When a surface O atom (bonded to Si, and to Ni of the adsorbate; accepting an H bond from O; level with the adsorbate-free surface's top heavy atom) beside the adsorbed product of the step O-Ni(C5H5)* + H2S → O-Ni(SH)* + CpH (earlier: NiCp2 binds at O-H and loses Cp as CpH) on SiO2(101) (α-cristobalite, single SiOH: 4.9 nm⁻²) (coverage 0.61 per nm²) is calculated with r2SCAN ΔSCF on r2SCAN+rVV10 geometries (remark: its lab check passed, but had no case like this; the product may have lower forms), the BE(O 1s) relative to E_vac of the surface prior to adsorption (single-line experimental calibration) is 536.75 eV, the ΔEB(O 1s) relative to the substrate line is -1.23 eV, the O 1s initial-state shift vs. the substrate line is -0.39 eV and the final-state (screening) contribution to the O 1s binding energy shift from the substrate line is -0.84 eV.
When a surface O atom (bonded to H and 2 Al, and to Zr of the adsorbate; donating an H bond to O; 1.2 Å below the adsorbate-free surface's top heavy atom) beside intact adsorbed Zr(NEtMe)4 on OH-terminated amorphous Al2O3 (7.2 OH nm⁻²) (coverage 0.45 per nm²) is calculated with r2SCAN ΔSCF on r2SCAN+rVV10 geometries (remark: its lab check passed, but had no case like this; one small patch, and a learned potential made the glass; the surface is metastable, as it has a lower form; at best metastable, as a reacted form is lower; a bond of the surface opens), the BE(O 1s) relative to E_vac of the surface prior to adsorption (single-line experimental calibration) is 537.24 eV, the ΔEB(O 1s) relative to the substrate line is 1.21 eV, the O 1s initial-state shift vs. the substrate line is 1.10 eV and the final-state (screening) contribution to the O 1s binding energy shift from the substrate line is 0.11 eV.
We ran PBEsol ΔSCF on r2SCAN+rVV10 geometries on a surface O atom (bonded to 3 Zr, and to Si of the adsorbate; 0.8 Å below the adsorbate-free surface's top heavy atom) beside intact adsorbed SiH3(NiPr2) on surface-hydroxylated m-ZrO2(-111) (4.5 OH_br/nm²) (coverage 0.75 per nm²) (remark: its lab check passed, but had no case like this; a bond of the surface opens) and found that its BE(O 1s) relative to E_vac of the surface prior to adsorption (single-line experimental calibration) is 535.11 eV and its ΔEB(O 1s) relative to the substrate line is 0.28 eV.
When an O atom (bonded to O and 2 Hf of the surface) of adsorbed atomic O on clean monoclinic HfO2(-111) slab (coverage 0.76 per nm²) is calculated with PBEsol ΔSCF on r2SCAN+rVV10 geometries (remark: its lab check passed, but had no case like this; less sure, as electrons probably drifted into a level that the hole pulls down), the BE(O 1s) relative to E_vac of the surface prior to adsorption (single-line experimental calibration) is 537.83 eV and the ΔEB(O 1s) relative to the substrate line is 2.17 eV.